DFT results

Formula & Symmetry & System & Method & Surface energy per unit area [J/m^2] \\
\hline
Mn5Rh & P-62m & (10-10) surface, 11.3 Å film & SevenNet-0 (machine-learned potential) & 2.32 \\
TiV2Si6 & C222 & (001) surface, 6.4 Å film & DFT (PBEsol) & 2.42 \\